Simulation summary

Nb2Te3 (C2/m, no. 12), r²SCAN geometry, b < c < a setting
functional: PBEsol
remark: without dispersion, so weakly bound layers or chains may lie too far apart
mean Fermi velocity: 2.41 ×10⁵ m/s